| Crystal | Space group | Theory | Remark | Energy of mixing ΔE_mix (reference states: WO3 and MoO3, both in space group P6/mmm) [meV/atom] |
|---|---|---|---|---|
| MoO9W2 | Cmmm | GGA-PBE | doubtful: the cell and its end members may not have kept one structure | 0.971 |